Calculated properties

ωB97X-D3(BJ) run on the gas-phase ligand exchange Nb(N(CH3)2)5 + BH3 → NbH(N(CH3)2)4 + BH2N(CH3)2 finished: length of the reacting Nb–N bond in the first reactant = 2.03 Å, Mayer bond order in reactant 1 of the Nb–N bond involved in the reaction = 0.93, net charge on the Nb atom in reactant 1 by Hirshfeld partitioning = 0.85 e, reacting B-H bond distance in reactant 2 = 1.20 Å, Mayer bond order of the second reactant's reacting boron–hydrogen bond = 0.98, Hirshfeld charge at the B center of the second reactant = 0.18 e
B3LYP-D4/C-PCM run on the transition state in the aqueous cleavage of the Nb-N bond of NbO(OH)2-NHNbO(OH)2 (a cluster model of the oxidised surface of a nitride of Nb) by OH⁻, 3 further explicit waters, etchant at 1 mol/L, hydrolysis; at this point: Nb-N breaks finished: r(Nb–N_leaving) = 3.165 Å, magnitude of the imaginary vibrational frequency = 112 cm-1